At the RPA@r2SCAN level, Hf2S2SeTe (space group Pm, #6) (Pm-type order, 40% pairs of dissimilar atoms) (remark: doubtful: a label or description may not fit the structure that was computed) shows a relative energy taking the Pm atomic ordering with 60% unlike-species pairs as zero of -7.618 meV/atom.